Simulation summary

Crystal	Symmetry	Theory	Remark	Mixing energy relative to SnO and GeO in the P4/nmm structure [meV/atom]
SnGeO2	P4mm	r2SCAN+rVV10	doubtful: the cell and its end members may not have kept one structure	18.02